First-principles data

Calculations on Eu$_2$VO$_8$S (I$\bar{4}$m2) with HSE yield a calculated band gap of 0.27 eV. With r²SCAN+rVV10, we obtain for C$_9$H$_8$Br$_2$O$_3$ (P2$_1$) a calculated band gap of 2.32 eV. Calculations on FeMgRbF$_6$ (Imma) with r²SCAN+U yield a calculated band gap of 3.80 eV. With HSE, we obtain for Zr$_2$CrNa$_2$Se$_6$ (C2/m) a calculated band gap of 0.87 eV. Calculations on ZnCa$_2$SrSe$_4$ (Cmcm) with HSE yield a calculated band gap of 2.71 eV. Calculations on SnCa$_4$S$_5$ (I4) with r²SCAN yield a calculated band gap of 1.69 eV. Calculations on Ba$_6$Ge$_2$ON (P2$_1$/c) with HSE yield a calculated band gap of 0.00 eV. Calculations on MnMoNbTi (F$\bar{4}$3m) with r²SCAN yield a calculated band gap of 0.00 eV.